DFT results

Pd2Cu2Au5 (P-1) | r²SCAN | shortest Cu–Au distance 2.72 Å | shortest Pd–Cu distance 2.73 Å | shortest Pd–Au distance 2.75 Å
BaTm2NiO5 (Immm) | r²SCAN+U | shear modulus μ 82.4 GPa | Young's modulus of elasticity 210 GPa | Poisson ratio 0.27 | theoretical density 8.58 g/cm^3 | bulk modulus −V(∂P/∂V) 153 GPa | universal anisotropic index 0.64
CaPt3P (I4mm) | r²SCAN | principal EFG component Vzz at the Ca site 1.21 ×10²¹ V/m² | electric field gradient asymmetry η at the calcium nucleus 0.00 | unsigned quadrupole coupling constant (QCC) of Ca 1.20 MHz | highest NQR transition frequency for Ca 0.257 MHz | principal EFG component Vzz at the P site -3.25 ×10²¹ V/m² | electric field gradient asymmetry η at the phosphorus nucleus 0.00
Li3Pd2Sb (I41/amd) | r²SCAN | smallest lithium–lithium separation d_min 2.68 Å | shortest Li–Pd distance 2.68 Å | shortest Pd–Sb distance 2.68 Å
gallium orthotantalate (Pnc2) | r²SCAN | principal EFG component Vzz at the Ga site 1.93 ×10²¹ V/m² | electric field gradient asymmetry η at the gallium nucleus 0.39 | unsigned quadrupole coupling constant (QCC) of Ga 8.00 MHz | highest NQR transition frequency for Ga 4.10 MHz | principal EFG component Vzz at the Ta site 27.6 ×10²¹ V/m² | electric field gradient asymmetry η at the tantalum nucleus 0.42
Ba3AgRu2O9 (P-3m1) | r²SCAN | net spin moment 0.00 μB per atom
InTi3N2 (P63/mmc) | r²SCAN | reflectivity at 450 nm 56 % | reflectivity at 550 nm 55 % | reflectivity at 633 nm 61 % | reflectivity at 650 nm 61 %
TiV2Au (P42/mmc) | r²SCAN | Bader partial charge averaged over Ti sites 1.01 e | Bader partial charge averaged over V sites 0.58 e | Bader partial charge averaged over Au sites -2.17 e
Pb8Te (I4/mmm) | r²SCAN | average QTAIM atomic volume of Pb 30.6 Å3 | average QTAIM atomic volume of Te 36.0 Å3
TiAsO4 (Cm) | r²SCAN+U | average electron effective mass 5.50 mₑ
Na3Ga(HPO4)(PO4)(OH) (C2/m) | r²SCAN | electron effective mass me* along the b direction 0.48 mₑ | electron effective mass at 30° from the c axis 0.50 mₑ | electron effective mass me* at 10° to [101] 0.53 mₑ
RbMgBrCl2 (P4/mmm) | r²SCAN+rVV10 | distance to the convex hull 17 meV/atom | cohesive energy 3.49 eV atom⁻¹ | theoretical density 3.29 g/cm^3
C11H12F6 (P-1) | r²SCAN+rVV10 | average electron effective mass 19.00 mₑ
RbHf2Br9 (P2/c) | r²SCAN+rVV10 | distance to the convex hull 3 meV/atom | cohesive energy 3.97 eV atom⁻¹ | theoretical density 4.97 g/cm^3 | formation enthalpy with spin-orbit coupling -1.673 eV atom⁻¹
LaMnInSe3 (Cmcm) | r²SCAN+rVV10 shifted to the HSE06 gap | refractive index along the a axis at 589 nm 3.23 | real part of the refractive index for E ∥ b at 589 nm 3.08 | index of refraction along c at a wavelength of 589 nm 3.10
Sc8CoZn3 (P63mc) | r²SCAN | unscreened Drude plasma energy 1.30 eV | position of the lowest plasmon resonance 13.36 eV | Q_LSP (−ε′/ε″) at 633 nm 0.07 | αs (opaque sample) 46 % | fraction of daylight transmitted by a 10-nm-thick film 27 % | width of the energy range where the principal components of Re ε differ in sign 0.00 eV